First-principles data

PBE0-D3(BJ) run on gaseous [Ba(OtBu)2]2 finished: shortest Ba-O distance, centre to ligand = 2.305 Å, upper end of the range of central Ba to ligand O distances = 2.759 Å, central Ba atomic charge from intrinsic atomic orbitals = 1.87 e, net Bader charge on the Ba center = 1.62 e, separation of the two central atoms = 3.535 Å